Calculated properties

| crystal | theory | remark | result |
|---|---|---|---|
| single Ru adatom on In-substituted Cu(100) (In in 1/4 of the top layer) | GGA-PBEsol | not checked against measurements; the adatom is metastable, as it's lower once it enters or rearranges the surface; it may sink or react before it hops; the added element's arrangement is assumed | hopping diffusion barrier in the easiest direction 0.666 eV; barrier for exchange with a surface atom 0.136 eV |
| single C adatom on monolayer WSe2 | GGA-PBEsol | the same calculation in r2SCAN+rVV10 missed its lab check on barriers; the adatom is metastable, as it's lower once it enters or rearranges the surface; it may sink or react before it hops | hopping diffusion barrier in the easiest direction 2.541 eV |
| isolated Cu adatom on a pseudomorphic Rh monolayer on Ru(0001) | RPBE | not checked against measurements; the added element's arrangement is assumed | hopping diffusion barrier in the easiest direction 0.086 eV |
| a single Ir adatom on Ti(0001) under 1.5% of biaxial compression | GGA-PBEsol | not checked against measurements; the program warned about an electronic state | hopping diffusion barrier in the easiest direction 0.340 eV |
| a single Ge adatom on Ir(111) | GGA-PBEsol | the same calculation in r2SCAN+rVV10 missed its lab check on barriers | hopping diffusion barrier in the easiest direction 0.196 eV |
| single B adatom on the Mo(110) surface | RPBE | the same calculation in r2SCAN+rVV10 missed its lab check on barriers | hopping diffusion barrier in the easiest direction 0.961 eV |
| isolated W adatom on a pseudomorphic Ti monolayer on Ta(110) | r²SCAN+rVV10 | not checked against measurements; the program warned about an electronic state; the added element's arrangement is assumed | hopping diffusion barrier in the easiest direction 0.445 eV; barrier for exchange with a surface atom 0.834 eV |
| one adsorbed Cu atom on a (111)-oriented Rh substrate compressed by 3% along both in-plane directions | GGA-PBEsol | not checked against measurements | hopping diffusion barrier in the easiest direction 0.111 eV |
| single Cu adatom on monolayer MoSe2 | HSE06//r²SCAN+rVV10 | the same calculation in r2SCAN+rVV10 missed its lab check on barriers | hopping diffusion barrier in the easiest direction 0.223 eV |
| one Ru atom adsorbed on two Pd monolayers grown pseudomorphically on W(110) | GGA-PBEsol | not checked against measurements; the adatom is metastable, as it's lower once it enters or rearranges the surface; the added element's arrangement is assumed | hopping diffusion barrier in the easiest direction 0.840 eV; barrier for exchange with a surface atom 0.317 eV |
| single Ru adatom on monolayer h-BN | r²SCAN+rVV10 | this method missed its lab check on barriers | hopping diffusion barrier in the easiest direction 0.342 eV |
| a single Ru adatom on bare TiC(100) | r²SCAN+rVV10 | this method missed its lab check on barriers | hopping diffusion barrier in the easiest direction 0.452 eV |
| a single Ir adatom on bare InAs(110) | rev-vdW-DF2 | the same calculation in r2SCAN+rVV10 missed its lab check on barriers; the adatom is metastable, as it's lower once it enters or rearranges the surface; it may sink or react before it hops; it lies within the top layers, so is no ordinary adatom; probably depends on the cell's size | hopping diffusion barrier in the easiest direction 0.591 eV |
| adsorbed Au monomer on the clean (001) surface of beta-Mo2N | RPBE | the same calculation in r2SCAN+rVV10 missed its lab check on barriers | hopping diffusion barrier in the easiest direction 0.700 eV; hopping diffusion barrier in the second easiest direction 0.726 eV |
| single Pt atom adsorbed on Pt(110) | GGA-PBEsol | the same calculation in r2SCAN+rVV10 missed its lab check on barriers | hopping diffusion barrier in the easiest direction 1.092 eV; hopping diffusion barrier in the second easiest direction 1.795 eV; barrier for exchange with a surface atom 0.871 eV |
| single Mo adatom on the Al(110) surface | RPBE | the same calculation in r2SCAN+rVV10 missed its lab check on barriers; the adatom is metastable, as it's lower once it enters or rearranges the surface | hopping diffusion barrier in the easiest direction 0.306 eV; hopping diffusion barrier in the second easiest direction 1.792 eV; barrier for exchange with a surface atom 0.124 eV |